formula, case, method, remark, "solution energy (from the free gas, negative if bound) [eV]"
LaAlO₃ with an amorphous structure, "one H2 molecule, at one cell's lowest site, centred 2.58 Å from the nearest atom of the undisturbed glass, closest contact H to O 2.27 Å", r²SCAN on r²SCAN+rVV10 geometries, not checked against measurements; a learned potential made the glass, 0.06